First-principles data

crystal; space group; case; functional; remark; result
ordered Ga0.125Al0.875N; Cm, No. 8; titanium on the aluminum site, ordered alloy, Wyckoff position 4b, coordinated by 4 N at an average distance of 1.89 Å; DD-RSH-CAM; -; "Ti–N nearest-neighbour bond length for charge +1 1.90 Å; distance of the Ti atom from the lattice site, charge +1 0.03 Å; Ti–N nearest-neighbour bond length for charge 0 1.96 Å; distance of the Ti atom from the lattice site, charge 0 0.09 Å; Ti–N nearest-neighbour bond length for charge -1 2.08 Å; distance of the Ti atom from the lattice site, charge -1 0.14 Å"
ZrO2 (polar orthorhombic, Pca2_1) co-doped with Y on 6.25% and Ti on 3.12% of cation sites, with charge-compensating vacancies on 1.56% of the O sublattice; -; stress-free, one Zr29Y2TiO63 SQS, monodomain, 1 = long axis, 3 = polarization direction with fluorite as the nonpolar reference; HSE06; not checked against measurements; "elastic constant C11 212 GPa; elastic constant C22 340 GPa; elastic constant C33 348 GPa; elastic constant C23 85 GPa; elastic constant C13 29 GPa; elastic constant C12 55 GPa"